| compound | space group | system | functional | result | measured |
|---|---|---|---|---|---|
| Sc3AsS2 | P-3m1 | Si substituting for As, 1 in 4 | SOGGA | density of states within about 0.4 eV of the Fermi energy 0.387 states/eV per atom | - |
| SrGe | - | (001) film, about 10 Å thick, with Ca for the outermost Sr | r2SCAN | calculated energy band gap 0.0 eV | - |
| AuAsS4 | P-1 | neutral Au-on-S antisite defect (site 3 of 4), 36-site supercell, all Δμ = 0 relative to the elemental phases | rVV10 | ΔEf 1.1 eV | - |
| GeSe2 (germanium(IV) selenide) | I-42d | substitutional Sn on the Ge site, 1 of 10 replaced | PBEsol | calculated largest Eg near the Fermi energy 1.362 eV; calculated occupied-unoccupied gap 1.362 eV | undoped GeSe2 (amorphous): optical gap = 2.18 eV (298 K, Tauc gap) |